{"formula": "removal of one hydrogen atom from an isolated AsHBr2 molecule to leave AsBr2", "xc": "CCSD(T)//ωB97X-D3(BJ)", "remark": "not checked against measurements", "0 K bond dissociation energy [eV]": 2.76}